DFT results

Compound & Space group & Case & Theory & Work function [eV] \\
\hline
Y5Si4 & Pnma & (100) surface & r²SCAN & 3.20 \\
B2 TiRu & Pm-3m & (211) surface & r²SCAN & 3.65 \\